First-principles data

Task: estimate the LDA result for the (100) surface of Pd8SbP2 in C2/m (10.6 Å film) (remark: doubtful: it includes the strain energy of another functional's geometry).
Answer: surface energy 1.63 J/m²

Task: estimate the vdW-DF3-opt2 result for In1 S1 Sc2 in R3m (remark: without LO-TO splitting).
Answer: highest zone-center phonon 359 cm⁻¹

Q: What does MACE-MPA-0+D3(BJ) (machine-learned potential) give for RuAg2O5 in I4mm?
A: The volume is 14.8 Å³ per atom.

Task: estimate the HSE06 result for Nb substituting for Al in PdAl in P213 (1 in 16).
Answer: density of states within about 0.4 eV of the Fermi level 0.158 states/eV per atom

Q: What does PBEsol give for a Ba atom occupying a Ca lattice site (BaCa) in Ca1 O4 Tl2 in Cmcm (substitution level 1/6)?
A: The substitution energy is 0.79 eV.

Q: What does BEEF-vdW give for a neutral Cr-on-Ni antisite (CrNi) (site 3 of 4) in Cr1 Cu2 Ni9 in P4/mmm (48-atom supercell)?
A: The density of states within about 0.4 eV of the Fermi level is 1.364 states/eV per atom, the spin polarisation near the Fermi level is -6.59 %, the net spin moment of the cell is 18.61 μB and the largest spin moment on one atom is 2.175 μB.

Q: What does HSE06 give for the (100) face of Ag1 Rh2 Zr2 in P4/mbm (11.2 Å slab)?
A: The computed band gap is 0.00 eV.

Task: estimate the WC result for Mg6VZnO8 in P4/mmm.
Answer: computed gap between filled and empty levels 0.000 eV

Task: estimate the optPBE-vdW result for TaNb2MoAs4 in P1.
Answer: density of states within about 0.4 eV of the Fermi level 0.415 states/eV per atom and energy of mixing from NbMoAs2 and TaNbAs2 in the Pc structure 1.481 meV/atom

Task: estimate the r²SCAN result for the (110) face of half-Heusler GdPdBi (11.8 Å slab).
Answer: surface energy 1.10 J/m²

Q: What does PBEsol give for a neutral vacant S site (VS) (next to 1 Ta) in a sheet of Pt1 S6 Sn1 Ta1 (27-atom supercell)?
A: The density of states within about 0.4 eV of the Fermi level is 0.331 states/eV per atom.

Q: What does TM give for the (010) face of Fe1 Ge1 Ta1 in Pnma (5.7 Å slab)?
A: The density of states within about 0.2 eV of the Fermi level is 0.696 states/eV per atom.

Task: estimate the PBEsol result for a neutral Sn vacancy (site 1 of 2) in Sn4BiTe5 in R-3m (30-atom cell, from the pure elements) (remark: doubtful: it relaxed to a cell whose proportions differ from the given one's by over 8%).
Answer: formation energy -0.29 eV

Task: estimate the r²SCAN result for Nb2 Si6 W1 in C222.
Answer: formation energy -0.44 eV per atom

Task: estimate the r²SCAN result for Hf7 Ta1 in Im-3m (remark: doubtful: the cell and its end members may not have kept one structure).
Answer: energy of mixing from Ta and Hf in the Im-3m structure 36.08 meV/atom

Q: What does HISS give for a thin film exposing the (001) face of Au1 Cu1 In1 (ca. 14 Å thick, in the ordered crystal's own setting, outermost In sites occupied by Sn) (remark: doubtful)?
A: The work function is 4.61 eV.